NaSi2N3 (Cm), neutral N monovacancy (3-fold site), 36-atom cell, μi = μi(pure element) / PET-OMat-S (machine-learned potential) / energy of formation 4.8 eV
CsCl-type RuSi, neutral Si monovacancy, supercell of 32 atoms, under silicon-rich conditions / WC (remark: doubtful: it includes the strain energy of another functional's geometry) / energy of formation 1.6 eV
tetrarooseveltite (BiAsO4), neutral O monovacancy, 24-atom cell, μi = μi(pure element) / WC (remark: doubtful: it includes the strain energy of another functional's geometry) / energy of formation 1.7 eV
Al2Ga2BP5 (Cm), neutral Ga monovacancy (site 1 of 2), 30-atom cell, μi = μi(pure element) / MACE-MPA-0+D3(BJ) (machine-learned potential) / energy of formation 2.8 eV
C54 TiSi2 (Fddd), neutral Si vacancy, under +2.4% of biaxial strain in the (001) plane, 36-atom cell, Si-rich / DFT-PBE / energy of formation 2.4 eV
P (Cmce), neutral P interstitial, 48-atom cell, from the pure elements / PBE+D4 (remark: doubtful: it includes the strain energy of another functional's geometry) / energy of formation 2.2 eV
Na6AsPSe8 (P-4), neutral Na vacancy (site 1 of 4), 32-atom cell, from the pure elements / DFT-PBEsol / energy of formation 2.5 eV
ordered Cd0.5Zn0.5WO4 (P2), neutral interstitial H, 24-atom cell, μi = μi(pure element) / LAK (remark: doubtful: it includes the strain energy of another functional's geometry) / energy of formation 1.0 eV